## sinoite (Si2N2O), substitutional P on the Si site, charge -2, spin 1/2, about C1 symmetry
HSE06 hybrid DFT results
remark: this charge is never the stable one
net spin on all the N atoms: 0.21 electrons
net spin on all the O atoms: 0.09 electrons
net spin on all the P atoms: 0.66 electrons
net spin on all the Si atoms: 0.04 electrons

## beta-Si3N4 in #176, substitutional P on the N site, charge -1, spin 1/2, on the N site with 3 Si at a mean 1.74 Å, about C1 symmetry
PBEsol on HSE06 geometries results
remark: this charge is never the stable one
net spin on all the N atoms: 0.37 electrons
net spin on all the P atoms: 0.01 electrons
net spin on all the Si atoms: 0.63 electrons